DFT results

Crystal  Symmetry  System  Method  Remark  Result
As1 Ga4 Sb3  Amm2  neutral As-on-Sb antisite defect (As_Sb) (site 1 of 2), pure-element reservoirs, 32-atom supercell  PBE+D3(BJ)  doubtful: it includes the strain energy of another functional's geometry  ΔEf -0.19 eV
cobalt iridium nickel silicide CoIrNi2Si4  P21/m  -  DFT (PBEsol)  doubtful: it includes the strain energy of another functional's geometry  ΔHf -0.61 eV per atom
Se1 Te1 W1  -  nanosheet  DFT (PBE)  -  ionization potential 4.74 eV
alpha-Si3N4  P31c  Bi substituting for Si (site 1 of 2), 1 in 12  DFT (PBEsol)  doubtful  substitutional energy 7.85 eV
tungsten iridium oxide WIr3O8  R-3  -  SevenNet-0 (machine-learned potential)  -  bulk modulus K 263 GPa
Sb2SeTe2  R-3m  -  PBE+D3(BJ)  -  volume per atom 29.6 A^3/atom
potassium yttrium carbide KYC4  C2/m  (010) slab, film thickness 5.8 Å  DFT (LDA)  -  ionization potential 5.72 eV
TaNbCTe  Imm2  (100) surface, 6.4 Å film  DFT (PBE)  -  mean nearest-neighbour (NN) spacing 2.188 Å; film thickness measured between the outermost atomic centers 4.919 Å; minimum nearest-neighbour distance 1.590 Å
Ga8Se5S3  -  sheet  DFT (PBE)  doubtful  electron affinity 3.70 eV
Br5 Cs4 Hf1 I7 Zr1  P1  -  PET-OMat-S+D3(BJ) (machine-learned potential)  -  ΔHf -1.74 eV per atom
NiPS3  C2/m  neutral Ni vacancy, 30-atom cell, from the pure elements  r2SCAN+rVV10  doubtful: it includes the strain energy of another functional's geometry  ΔEf 2.54 eV
intermetallic AgPt  P4/mmm  -  EAM (force field)  -  bulk modulus K 192 GPa
wurtzite silicon carbide  -  (10-10) slab, H-terminated 10.7 Å slab  DFT (PBE)  -  electron affinity 2.23 eV
Ge5 Mo1 Si1 W2  C2  -  DFT (LDA)  -  mass density 11.00 g/cm^3; mean nearest-neighbour (NN) spacing 2.589 Å; unit-cell parameter a 4.716 Å; b 8.194 Å; unit-cell edge length c 6.679 Å; β (conventional cell) 90.19 deg
wurtzite SiGe  P63mc  (10-10) surface, 10.2 Å film, hydrogen-capped  DFT (PBEsol)  -  electron affinity 3.65 eV
SnSiO4  P21  neutral Si vacancy, 24-atom cell, from the pure elements  DFT (PBE)  -  ΔEf 14.65 eV